First-principles data

r²SCAN+rVV10 gives KMnTe2 in I-4m2, No. 119 a density of 4.43 g/cm³, a cohesive energy of 3.07 eV/atom and a states at Fermi level of 0.374 per eV per atom.

r²SCAN+rVV10 predicts that RbF·2H2O in I4mm, No. 107 has a density of 2.68 g/cm³ and a cohesive energy of 3.59 eV/atom.

DFT-r2SCAN gives Ta3CP in Cmcm, No. 63 a density of 14.02 g/cm³, an energy above competing phases of 74 meV/atom, a cohesive energy of 7.73 eV/atom and a states at Fermi level of 0.48 per eV per atom.

DFT-r2SCAN gives Mn2TiSn in Fm-3m, No. 225 a density of 7.07 g/cm³, an energy above competing phases of -36 meV/atom, a cohesive energy of 3.83 eV/atom and a states at Fermi level of 0.64 per eV per atom.